According to rev-vdW-DF2, WMoTe₄ [P-6m2] (under biaxial strain of -0.75% in the (0001) plane) has a calculated smallest direct gap of 0.985 eV. At the r2SCANh level, Pb₃Hf₂TiO₉ [P4/mmm] (pressurized to 12 GPa) shows a calculated smallest direct gap of 2.777 eV. According to LDA, Cu2O [Pn-3m] (+2.4% biaxial strain in the (001) plane) has a calculated smallest direct gap of 0.561 eV. Measurements on unstrained Cu2O (cuprite, Pn-3m) find a band gap of 2.1 eV. According to PBE, SiGe [Pmma] (uniaxial [001] strain of +2.4%) (remark: doubtful: the gap is so narrow that the bands may be crossed or inverted) has a calculated smallest direct gap of 0.654 eV. At the GW (G0W0@PBE) level, GaP shows a calculated smallest direct gap of 2.680 eV. Experimentally, it has a smallest direct gap of 2.88 eV (0 K, optical absorption). At the r2SCAN+D3(BJ) level, Al₃As₂Sb [Imm2] (under biaxial strain of +1% in the (001) plane) shows a calculated smallest direct gap of 1.378 eV. At the PBE+D3(BJ) level, WMo₃S₈ [Imm2] (under biaxial strain of -1.2% in the (010) plane) shows a calculated smallest direct gap of 1.424 eV. According to PBEsol, RbKH₄N₂ [Pm] (uniaxial [100] strain of +0.75%) has a calculated smallest direct gap of 2.311 eV. At the HSE06@PBE level, AuAlF₄ [Cmmm] shows a calculated smallest direct gap of 2.392 eV. According to HSE06, O3-LiCoO₂ has a calculated smallest direct gap of 4.080 eV. At the HSE06 level, YbMg₂Sb₂ [P-3m1] (under biaxial strain of +1.5% in the (0001) plane) (remark: 4f levels left out) shows a calculated smallest direct gap of 1.700 eV. According to LDA, 2H-SiC [P6₃mc] (under biaxial strain of +3% in the (0001) plane) has a calculated smallest direct gap of 3.452 eV. Measurements on unstrained SiC (cubic, F-43m) find a smallest direct gap of 6.0 eV (300 K).